Computed values

V2CdBr6 in C2/m, no. 12 | LDA (remark: doubtful: it includes the strain energy of another functional's geometry) | enthalpy of formation: -1.25 eV atom⁻¹
BaSr4Au2O8 in I4/mmm, no. 139 | PBEsol+D3(BJ) (remark: doubtful: it includes the strain energy of another functional's geometry) | enthalpy of formation: -2.26 eV atom⁻¹
Mg2Pb3Se3TeS in Imm2, no. 44 | PBEsol | enthalpy of formation: -0.71 eV atom⁻¹
Ag3In in P63/mmc | PET-OMat-S (machine-learned potential) | enthalpy of formation: -0.06 eV atom⁻¹
Bi2S2Se in R-3m, no. 166 | r2SCAN+D3(BJ) | enthalpy of formation: -0.45 eV atom⁻¹
La2Si2O7 in P43212 | r2SCAN+D3(BJ)-ATM (remark: doubtful: it includes the strain energy of another functional's geometry) | enthalpy of formation: -3.45 eV atom⁻¹
Ti8Co7Ir in I4/mmm, no. 139 | PBEsol | enthalpy of formation: -0.47 eV atom⁻¹
Sr4ZnIn3 in P4/mmm | SOGGA (remark: doubtful: it includes the strain energy of another functional's geometry) | enthalpy of formation: -0.33 eV atom⁻¹
Fe5CoPd4 in Pmmm | PET-OMat-S (machine-learned potential) | enthalpy of formation: -0.03 eV atom⁻¹
VW3B8 in P6/mmm, no. 191 | r2SCAN-L (remark: doubtful: it includes the strain energy of another functional's geometry) | enthalpy of formation: -0.18 eV atom⁻¹
Cs4K4Te3Se in I4mm, no. 107 | HSE06 | enthalpy of formation: -1.15 eV atom⁻¹
SrFeO6I in P312, no. 149 | r2SCAN (remark: not the ground state) | enthalpy of formation: -1.51 eV atom⁻¹
Li2MgNi3H9 in P-3m1, no. 164 | PBEsol | enthalpy of formation: -0.32 eV atom⁻¹
MgYNi2Si2 in P-3m1, no. 164 | PBEsol | enthalpy of formation: -0.68 eV atom⁻¹
TaNiAl6 in C2, no. 5 | HSE06 | enthalpy of formation: -0.29 eV atom⁻¹
Sn4Ge4Se5Te3 in Pm, no. 6 | TPSS (remark: doubtful: it includes the strain energy of another functional's geometry) | enthalpy of formation: -0.30 eV atom⁻¹